Hf2ZrS2Se4, sheet
functional: DFT (LDA)
remark: doubtful
ionization energy: 5.9 eV

Sn₃ZrS₈, free-standing 2D crystal
functional: DFT-HSE06
ionization energy: 7.3 eV

AlCuI₄, free-standing 2D crystal, +0.5% biaxial strain in its plane
functional: PW91
ionization energy: 4.9 eV

ordered TiSe₀.₂₅S₁.₇₅, free-standing 2D crystal, +1.5% uniaxial strain along a shortest lattice vector
functional: DFT-PBE
remark: doubtful: the cells may differ in a second way, such as a distortion that only some of them made, so their differences needn't come from the stated change
ionization energy: 5.7 eV

In2SeS, sheet
functional: DFT-r2SCAN
remark: doubtful
ionization energy: 6.4 eV

CdCl₂, free-standing 2D crystal, -1% biaxial strain in its plane
functional: vdW-DF2
ionization energy: 8.4 eV

WS₂, free-standing 2D crystal, +3% biaxial strain in its plane
functional: HSE06@PBE
ionization energy: 5.7 eV

GaS, free-standing 2D crystal
functional: DFT-r2SCAN
ionization energy: 6.5 eV

ordered Mg₀.₅Cd₀.₅Cl₂, free-standing 2D crystal, on the lattice of MgZnCl4
functional: DFT-PBEsol
ionization energy: 7.8 eV

ordered PbTe₀.₅Se₀.₅, free-standing 2D crystal
functional: HSE06@PBE
remark: doubtful
ionization energy: 4.6 eV

MoS₂, free-standing 2D crystal
functional: RPBE
ionization energy: 5.8 eV

Bi₂S₃, free-standing 2D crystal, on the lattice of Bi2Se3
functional: r²SCAN+D3(BJ)
ionization energy: 6.7 eV

ordered MoS₁.₅Se₀.₅, free-standing 2D crystal, +1.5% uniaxial strain along a shortest lattice vector
functional: DFT-PBEsol
remark: doubtful
ionization energy: 5.6 eV

ordered W₀.₅Mo₀.₅Se₁.₅Te₀.₅, free-standing 2D crystal
functional: HSE06@PBE
remark: doubtful
ionization energy: 5.4 eV

CdSeMoO₆, free-standing 2D crystal
functional: DFT-PBEsol
ionization energy: 8.5 eV

ordered W₀.₅Mo₀.₅Se₂, free-standing 2D crystal
functional: HSE06@PBE
ionization energy: 5.4 eV